DFT results

| formula | space group | method | electron effective mass [m₀] |
|---|---|---|---|
| monoclinic KLaSiS4 | P2_1/m, No. 11 | r²SCAN+rVV10 | 1.50 |
| double perovskite Ba2CaWO6 | Fm-3m, No. 225 | r²SCAN | 0.88 |
| trigonal MgZn4Se5 | P3m1, No. 156 | r²SCAN | 0.15 |
| monoclinic Cs2Cu3VF12 | C2/m, No. 12 | r²SCAN+U | 4.50 |
| triclinic Na2InNpCl8 | P-1, No. 2 | r²SCAN+rVV10 | 0.72 |
| orthorhombic BeSiAsP | I2_12_12_1, No. 24 | r²SCAN | 0.38 |
| monoclinic Sr2LaRuO6 | P2_1/c, No. 14 | r²SCAN | 1.30 |
| monoclinic BiGaV2S6 | P2_1/m, No. 11 | r²SCAN+rVV10 | 7.40 |